Simulation summary

r2SCAN + T-matrix and Boltzmann transport predicts that an As(Zn) center in wurtzite ZnO (charge +1, no free-carrier scattering, 1e20 defects/cm³, 300 K, relaxation-time approximation) (remark: this method missed its lab check on dopants that give free carriers; the defect's scattering is probably a little low) has a 50% accumulation frequency of the lattice thermal conductivity of 2.2 THz and a phonon mean free path at 50% cumulative thermal conductivity of 39 nm. DFT-r2SCAN gives interstitial Ag in β-Si3N4 [P63/m] (charge -1, atom: N with 3 Si at 1.72 to 1.83 Å, 4.3 Å from the defect) a N Bader charge q (ground state) of -2.29 e and a shift in the QTAIM atomic charge of N from its value in the defect-free crystal of 0.02 e. DFT-r2SCAN predicts that a Ga atom (bonded to 4 O; 2.57 Å from the defect) at interstitial H (charge -1; as a hydroxyl; nearest metals Ga at 2.6 Å, Zn at 2.6 Å, Zn at 2.7 Å, In at 3.0 Å and Ga at 3.2 Å) in glassy InGaZnO4 (remark: such values missed their lab check; a learned potential made the glass; it may ionize in a larger cell; metals trap two of the electrons, and in HSE06 such forms are almost never as stable as charge +1; includes a lasting rearrangement of the glass) has a ⁷¹Ga NMR quadrupolar coupling parameter C_Q of -14.9 MHz and an asymmetry parameter η of the electric field gradient tensor of 0.69. transition-state theory on r2SCAN+rVV10 predicts that tetrakis(dimethylamido)hafnium adsorbed on a full inhibitor layer of hexanethiol (bound by HexSH → C6H13S* + ½ H2; 6.1 per nm²), less one molecule per cell, on bare (110) face of tungsten (1.48 nm² cell, gas at 10 Pa) (remark: not checked against measurements; the reference layer relaxed to a lower form; with estimated vibrations) has a base-10 logarithm of the equilibrium fractional coverage of the intact adsorbate at 250 °C, without reactions of -8.8. scalar-relativistic r2SCAN gives the neon–lanthanum neutral-atom pair in isolation (lowest electronic state found) a HOMO level at 1.1 Å separation of -3.07 eV, a HOMO level at 1.2 Å separation of -3.11 eV, a HOMO level at 1.3 Å separation of -3.13 eV, a HOMO level at 1.4 Å separation of -3.08 eV, a HOMO level at 1.5 Å separation of -3.01 eV and a HOMO level at 1.6 Å separation of -2.96 eV. r2SCAN+rVV10 predicts that the etch reaction Co(s) + 2 CH3COOH(g) → Co(CH3COO)2(g) + H2(g) of bulk Co [P63/mmc] (remark: another spin state is close in energy) has an energy of the overall reaction per atom removed of 1.16 eV. ωB97M-V//ωB97X-D3(BJ) predicts that gas-phase NH3 elimination from HfF(NH3)⁻ yielding HfF⁻ (remark: not checked against measurements; a ground state's spin is unsure; more diffuse functions might bind the anion more) has a dissociation energy (T = 0 K) of 0.88 eV. one-shot HSE06 on r2SCAN+rVV10 orbitals and geometries predicts that a free-standing (0001) film of 8 cation layers cut from α (corundum, R-3c) Al2O3 (indexed on a 4.8 × 4.8 × 13.0 Å cell, with 2 HF taken up on each face per 20 Å² cell) (remark: not checked against measurements) has a surface energy (mean of both faces, relative to the crystal and free HF at 0 K) of -0.74 J/m2, a relative energy (bulk R-3c corundum plus free HF at 0 K taken as zero) of -113.2 meV per cation and an E_ads per HF on the clean slab (negative if exothermic) of -1.516 eV. DFT-r2SCAN gives an O atom (bonded to 1 In, 1 Ga and 2 Zn; to 1 In, 1 Ga and 1 Zn without the defect; 3.47 Å from the defect) at an O vacancy holding two H (charge +2; as one H on metal and a hydroxyl; the missing O was bonded to 2 In and 2 Zn; nearest metals In at 2.0 Å, Zn at 2.5 Å, In at 2.8 Å, Zn at 3.1 Å and Zn at 3.5 Å) in a-InGaZnO (In:Ga:Zn = 1:1:2) (remark: not checked against measurements; a learned potential made the glass; without the cell's charged background, about 0.2 eV higher per unit of positive charge; with the core hole its sign may differ) an initial-state O 1s core-level shift (CLS) from the mean O binding energy in the defect-free film of 0.02 eV and a defect-induced initial-state shift in the O 1s binding energy of the same atom of 0.32 eV. DD-PBE0 on r2SCAN geometries gives interstitial Rb in amorphous Si3N4 (charge +1, mean over cells) (remark: not checked against measurements; a learned potential made the glass; the guest binds to a flaw of the glass in some cells; a lower path may be missing) an activation barrier for moving 10 Å from the ground-state site of 6.82 eV. harmonic transition-state theory on RPBE//rev-vdW-DF2 predicts that the reaction Ir(CH2CHCHCH2)(Cp)* → Ir(CH2CHCHCH2)* + (Cp)* on Ir(111) (remark: the saddle is mainly another motion than the bond's breaking; the reactant is unbound in this method, so this means little) has a log10 of the forward rate constant in s⁻¹ at 200 °C of 0.4, a log10 of the forward rate constant in s⁻¹ at 300 °C of 2.6 and a log10 of the forward rate constant in s⁻¹ at 400 °C of 4.1. collision-limit rate theory on ωB97M-V//ωB97X-D3(BJ) predicts that the gas-phase ligand exchange TiF4 + BH3 → TiHF3 + BH2F (remark: not checked against measurements; no saddle was found, and the real rate may be far lower) has a log10 per-collision reaction probability (upper bound, 100 °C, high-pressure limit) of -4.4, a log10 per-collision reaction probability (upper bound, 200 °C, high-pressure limit) of -3.3, a log10 per-collision reaction probability (upper bound, 300 °C, high-pressure limit) of -2.5 and a log10 per-collision reaction probability (upper bound, 400 °C, high-pressure limit) of -2.0. r2SCAN+rVV10 gives H2Se on the Ru(0001) surface covered by one monolayer of H occupying fcc threefold hollows (coverage 0.99 per nm², intact) a shortest non-bonded adsorbate Se to surface Ru distance of 4.04 angstrom and a largest Se-H bond length change upon adsorption of 0.005 angstrom. rev-vdW-DF2 predicts that AlMe3 adsorbed on bare NiSi(010), in the setting Pnma, whose b is the shortest axis (coverage 0.89 per nm², intact) (remark: not checked against measurements; may include a relaxation of the slab itself; the thin slab distorts; counts from the monomer, though the vapour can be largely dimers; the surface is metastable, as it has a lower form; at best metastable, as a reacted form is lower in r2SCAN+rVV10) has an energy of adsorption, negative when adsorption is favorable of -1.02 eV. RPBE gives fluorine at the coincidence-lattice interface of iridium (111) with the titanium-terminated (111) face of TiN (one solute atom per 1.02 nm², matched at 16:13 surface cells, rotated by 13.9°, TiN strained by 0.8% and 0.8%) (remark: the same calculation in r2SCAN missed its lab check; an idealized interface, with no sites tried inside the TiN; the conductor would break within itself first) a free-surface minus interface segregation energy per solute atom (Rice-Wang, negative = embrittling), with the solute on the Ir fracture surface of -1.69 eV. ωB97M-V//ωB97X-D3(BJ) predicts that the gas-phase dissociative electron attachment e⁻ + Rh(CO)(N2) → Rh(CO)⁻ + N2 (remark: not checked against measurements; unsure, as CCSD(T) disagrees) has a thermochemical onset at 0 K of -0.14 eV. DFT-r2SCAN gives the In(Hf)–C(O) center in m-HfO2 (charge +3, at a 3-fold site of O, C1 symmetry, local vibrational mode: the 2nd highest of 3) (remark: its lab check passed, but had no case like this; the structure may be metastable in r2SCAN) a change in harmonic wavenumber when the defect's carbon-12 atom is replaced by carbon-13 of -24.7 1/cm. RPBE on r2SCAN+rVV10 geometries predicts that a single Au adatom on suspended single-layer 1H-MoS2 containing one S vacancy in its upper face, at 4% biaxial tension (remark: the same calculation in r2SCAN+rVV10 missed its lab check) has a maximum binding energy over all sites, relative to the free atom (positive = bound) of 2.43 eV, an energy of the transition state for crossing the sheet, with the free atom as zero of 1.96 eV, a ΔE_min (ref. adatom on pristine sheet) of -2.05 eV and a saddle-point energy for permeation through the sheet, relative to an adatom on the pristine sheet of 2.34 eV. r2SCAN+rVV10 gives the reaction HfCl4 → HfCl3* + Cl* at a full inhibitor layer of butyl(dimethylamino)dimethylsilane (bound by SiMe2(nBu)(NMe2) → SiC8H20N* + ½ H2; 1.3 per nm²) on bare (111) face of copper (1.48 nm² cell) a partial charge of the reacting Cu atom at the transition state from Bader analysis of 0.14 e, a partial charge of the reacting Hf atom at the transition state from Bader analysis of 2.18 e and a partial charge of the reacting Cl atom at the transition state from Bader analysis of -0.60 e. RPBE//rev-vdW-DF2 predicts that the reaction SiH2F* → SiHF* + H* on Co/Si-terminated CoSi(100) (remark: the top lies below the separated reactants or products) has an Ea from the adsorbed reactant of 0.26 eV. ωB97M-V/SMD//B3LYP-D4 gives the first transition state of Si-O bond breaking in the wet etching of SiO2 by aqueous OH⁻ (cluster model Si(OH)3-OSi(OH)3) (3 further explicit waters, etchant at 1 mol/L, associative path; at this point: Si-O forms and H transfer) a Wiberg bond order (WBO) of the silicon–oxygen bond to the leaving group of 0.66, an IAO atomic charge at the Si centre of 1.87 e, an IAO charge on the leaving O of -1.04 e and a bond order (Wiberg) of the nascent Si–O bond of 0.43. r2SCAN ΔSCF predicts that a Ta atom (bonded to 6 N at 2.18 to 2.29 Å and 2 Ta at 2.75 to 2.80 Å; 2.0 Å into the electrode from the electrode's outer plane) in a stack of TaN(001)/a-HfO2/TaN(001) stack (remark: atoms' shifts narrowly missed their lab check; one small model of the interface) has a Ta 4f binding energy relative to gas-phase TaF5 (solid referenced to the Fermi level, gas to the vacuum level) of -12.05 eV and a relative Ta 4f binding energy (mean line inside the electrode set to zero) of -0.29 eV. r2SCAN + T-matrix and Boltzmann transport gives a Fe(B) center in zincblende BN (neutral, 5 unpaired electrons, 1e20 defects/cm³) (remark: this method missed its lab check; leaves out scattering by the defect's spin or reorientation) a drop in κ_lat at room temperature of 57 % and a 300 K thermal resistivity rise due to defects of 1.7 m K/kW. one-shot HSE06 on r2SCAN+rVV10 orbitals and geometries predicts that a free-standing (111) film of 5 cation layers cut from cubic (fluorite, Fm-3m) CeO2 (with 5 H2O taken up on each face per 51 Å² cell) (remark: not checked against measurements) has an energy relative to the bulk cubic (fluorite, Fm-3m) phase and free H2O at 0 K of -57.3 meV per cation.